First-principles data

Q: What does r2SCAN meta-GGA give for the (112) surface plane of Ba5Sn3 (I4/mcm) (different surface termination)?
A: The surface energy is 0.49 J/m².